Computed values

* cubic antiperovskite BiBa3N(110) slab: r2SCAN+rVV10 specific surface energy 0.6 J/m²
* orthorhombic RhBa(010) slab (space group Cmcm): r2SCAN meta-GGA specific surface energy 0.3 J/m²
* hexagonal Zr4NaSe5(0001) slab (space group P63/mmc): r2SCAN meta-GGA specific surface energy 0.8 J/m²
* orthorhombic Pd2B(110) slab (space group Pnnm): DFT (PBE) specific surface energy 1.3 J/m²
* tetragonal Pt2KSi2(001) slab (space group I4/mmm): DFT (PBE) specific surface energy 0.3 J/m²
* rhombohedral GaCu2Ba(0001) slab (space group R-3m), another termination: DFT (PBE) specific surface energy 0.7 J/m²
* Ta7Mo2Bi (space group P4/nmm), (001) surface: r2SCAN+rVV10 specific surface energy 0.3 J/m²
* tetragonal RhFeYSi2(112) slab (space group I-4m2), NSP calculation: r2SCAN+rVV10 specific surface energy 2.3 J/m²
* hexagonal OsTh2(11-20) slab (space group P6/mmm): r2SCAN+rVV10 specific surface energy 1.0 J/m²
* cubic Zn4P6N12S(100) slab (space group I-43m): r2SCAN meta-GGA specific surface energy 2.1 J/m²
* cubic OsLu2Li(100) slab (space group Fm-3m), another termination: r2SCAN+rVV10 specific surface energy 1.8 J/m²
* tetragonal Mo2Ta7Sb(001) slab (space group P4/nmm): r2SCAN+rVV10 specific surface energy 0.4 J/m²